## Ba₃SnI₈ (P3m1)
LDA results
remark: doubtful: it includes the strain energy of another functional's geometry
formation energy: -1.7 eV/atom

## CdRuP₂ (R3m)
GGA-PBEsol results
formation energy: 0.1 eV/atom